| crystal | symmetry | method | bulk modulus K [GPa] |
|---|---|---|---|
| Sc2InY3N6 | P-3m1, No. 164 | DFT (PBEsol) | 184 |
| Y2Se2Te | P-3m1, No. 164 | DFT (PBEsol) | 58 |